First-principles data

compound; space group; system; functional; remark; result; measured
Ca2PtAu intermetallic; P21/m, monoclinic; (100) face, 10.8 Å thick film; PET-MAD-S 1.6 (machine-learned potential); -; γ_surf 0.6 J/m2; -
In3GaP3Sb; Amm2, orthorhombic; neutral P_{Ga} defect, relative to the pure elements, supercell of 32 atoms; DFT-HSE06; doubtful: it includes the strain energy of another functional's geometry; defect formation enthalpy ΔH_f 2.6 eV; -
Nb3As2P; Imm2; neutral P-on-As antisite (site 2 of 3), 36-atom cell, from the pure elements; DFT-r2SCAN; -; defect formation enthalpy ΔH_f -0.5 eV; -
PdAu8Zn6 intermetallic; R-3, rhombohedral; -; DFT (LDA); doubtful: it includes the strain energy of another functional's geometry; formation energy per atom -0.1 eV per atom; -
KCu2NbSe4 (potassium copper niobium selenide); Pm, monoclinic; As_{Se} defect (next to 1 Cu and 1 Nb), site fraction 1/16; DFT-PBEsol; doubtful; substitutional energy 1.9 eV; -
Ba2FeTaO6; Fm-3m; neutral Fe vacancy, 40-atom cell, from the pure elements; DFT-PBEsol; not the ground state; defect formation enthalpy ΔH_f 5.6 eV; -
V6IrNi intermetallic; Pm-3, cubic; Fe_{Ir} defect, site fraction 1/4; OFR2; doubtful: it includes the strain energy of another functional's geometry; substitutional energy 1.3 eV; -
CaAu7 intermetallic; Fm-3m, cubic; neutral Ca_{Au} defect (next to 12 Au), 32-site supercell, μ_Ca at the Ca-rich limit; DFT-HSE06; doubtful: it includes the strain energy of another functional's geometry; defect formation enthalpy ΔH_f -2.2 eV; -
orthorhombic perovskite CaCrO3; -; (001) face, 7.8 Å thick film; r2SCAN+rVV10; not the ground state; "density of electronic states g(E) within roughly 0.2 eV on either side of the Fermi level 0.353 states/eV per atom; degree of spin polarisation around E_F 100 %; largest local spin magnetic moment μ_spin 2.186 μ_B"; -
Ni4Au2Sn7 intermetallic; -; thin film exposing the (001) face, ~8 Å thick, indexed on the ordered crystal's axes, outermost Sn replaced by Si; HSEsol; -; density of electronic states g(E) within roughly 0.2 eV on either side of the Fermi level 0.417 states/eV per atom; -
La2AsTe; R-3m; -; DFT-HSE06; doubtful: it includes the strain energy of another functional's geometry; formation energy per atom -1.9 eV per atom; -
NaBa3Ru2O9 (sodium barium ruthenium oxide); P-3m1, trigonal; Cs_{Ba} defect (site 1 of 2), site fraction 1/6; DFT-r2SCAN; -; "lattice constant a 5.786 Å; cell length c 7.064 Å; average bond length at the dopant site (12 nearest neighbors) 2.900 Å; volumetric strain based on volume per atom 0.958 %"; -
Sr2PdCuAs2 (strontium palladium copper arsenide); P-6m2, hexagonal; (11-20) face, 8.4 Å thick film; r2SCAN+rVV10; -; density of electronic states g(E) within roughly 0.2 eV on either side of the Fermi level 0.499 states/eV per atom; -
Sc6P2As3Sb; C2/m, monoclinic; Sn_{P} defect, site fraction 1/6; r2SCAN+SOC; -; density of electronic states g(E) within roughly 0.4 eV on either side of the Fermi level 0.198 states/eV per atom; -
Ni (nickel); Fm-3m, cubic; (111) face, 6.0 Å thick film; DFT-r2SCAN; doubtful: it includes the strain energy of another functional's geometry; γ_surf 2.1 J/m2; Ni (Fm-3m): mean surface energy = 2.28 J/m² (solid-vapor surface)
Hg4ZnSe2Te3; R3m, rhombohedral; (11-20) face, 8.9 Å thick film; DFT-HSE06; doubtful: it includes the strain energy of another functional's geometry; γ_surf 0.1 J/m2; -
Pt4In intermetallic; I4/m, tetragonal; (100) face, 12.5 Å thick film; DFT-PBEsol; -; work function Φ 5.1 eV; -
Ta3Mo5; I4mm; neutral Mo vacancy (site 4 of 4), 32-atom cell, Mo-rich; DFT-PBEsol; -; defect formation enthalpy ΔH_f 4.2 eV; -
Ti2SiMoC4; P3m1, trigonal; Sb_{Si} defect (site 1 of 2), site fraction 1/6; DFT-HSE06; -; density of electronic states g(E) within roughly 0.4 eV on either side of the Fermi level 0.279 states/eV per atom; -
CsCOF3; P21/c; -; DD-r2SCANH; -; "computed max. energy gap near E_F 11.32 eV; computed ε(lowest unoccupied) − ε(highest occupied) 11.32 eV"; -
MgPt5Ag2 intermetallic; I4/mmm, tetragonal; -; PET-MAD-S 1.6 (machine-learned potential); -; atomic volume 16 Å3/atom; -
EuAu2Ge2; I4/mmm; -; DFT-PBEsol; -; atomic volume 20 Å3/atom; -
hexagonal tantalum heminitride; P-31m, trigonal; -; rev-vdW-DF2; -; density of electronic states g(E) within roughly 0.4 eV on either side of the Fermi level 0.381 states/eV per atom; -
Mn2V2O7; P-1; neutral O vacancy (4-fold site), 66-atom cell; r2SCAN+rVV10; -; "net spin magnetisation per cell 62 μ_B; largest local spin magnetic moment μ_spin 4.203 μ_B"; -